Computed values

| Compound | Space group | System | Theory | Remark | Result |
|---|---|---|---|---|---|
| CO-covered Si-terminated CoSi2(111) | - | 1.12 nm² of surface per periodic cell | RPBE//rev-vdW-DF2 | not checked against measurements; at best metastable in rev-vdW-DF2; a forced packing, past saturation | E_ads per adsorbate at 13.5 nm⁻² (average, negative = bound) -0.01 eV |
| ordered Hf0.5Zr0.5O2 | Pc, no. 7 | F-on-O substitution (F_O), polar orthorhombic phase, Hf and Zr in alternate (001) planes, charge 0, spin 1/2, on the O site with 1 Hf and 2 Zr at a mean 2.11 Å, about C1 symmetry, nucleus: Zr with 7 O at 2.07 to 2.22 Å, 3.33 Å from the atom with the most spin | PBEsol on HSE06 geometries | - | Voronoi spin population of the atom 0.123 electrons |
| the aqueous half-reaction [Ru(H2O)6]³⁺ + e⁻ ⇌ [Ru(H2O)6]²⁺ | - | - | ωB97M-V/SMD//B3LYP-D4 with no outer waters and a literature proton hydration energy | this method missed its lab check; the method's mean absolute error on like measurements is 0.49 V | standard potential E° vs. SHE 1.13 V |
| the gas-phase dissociation Mo(NtBu)2(OH)2⁻ → Mo(NtBu)2(OH)⁻ + OH | - | - | ωB97M-V//ωB97X-D3(BJ) | not checked against measurements | 0 K dissociation energy 3.72 eV |